MoNi4 (I4/m), (110) surface, ending in Ni over Ni and Mo by DFT-r2SCAN → tensile surface stress averaged over directions 1.3 N/m
orthorhombic NbSn2 (Fddd), (010) surface plane, outermost layer Sn, subsurface Nb2Sn2 by DFT-r2SCAN → tensile surface stress averaged over directions 0.9 N/m
tetragonal La3Ni2P2N3 (I4/mmm), (103) surface plane, outermost layer half a layer of La, subsurface La and Ni by DFT-r2SCAN → tensile surface stress averaged over directions 0.0 N/m
hexagonal Mg5Rh2 (P6_3/mmc), (0001) surface plane, outermost layer half a layer of Mg, subsurface 3 Mg by DFT-r2SCAN → tensile surface stress averaged over directions 1.8 N/m
orthorhombic LaCoGe2 (Cmcm), (131) surface plane, outermost layer Co, subsurface Ge by DFT-r2SCAN → tensile surface stress averaged over directions 0.6 N/m
monoclinic Sr2Sb2O2S3 (C2/m), (010) surface plane, outermost layer Sr2Sb2O2S3, subsurface Sr2Sb2O2S3 by DFT-r2SCAN → tensile surface stress averaged over directions 0.2 N/m
MoSi2-type TaNi2, (001) surface plane, outermost layer Ni, subsurface Ta by DFT-r2SCAN → tensile surface stress averaged over directions 2.5 N/m
orthorhombic Rb2Se5 (P2_12_12_1), (001) surface plane, outermost layer Rb, subsurface Se by r²SCAN+rVV10 → tensile surface stress averaged over directions 0.2 N/m
monoclinic Sb4(P2Se6)3 (P2_1/c), (100) surface plane, outermost layer 2 Se, subsurface Se by r²SCAN+rVV10 → tensile surface stress averaged over directions 0.2 N/m
KAsF6 (R-3m), (11-20) surface, ending in 2 F over KAsF2 by DFT-r2SCAN → tensile surface stress averaged over directions 0.2 N/m
InP, (110) surface plane, outermost layer InP, subsurface InP by r²SCAN+rVV10 → tensile surface stress averaged over directions 0.5 N/m
Ba(N3)2 (P21/m), (001) surface, ending in N over N, N and Ba by DFT-r2SCAN → tensile surface stress averaged over directions 0.7 N/m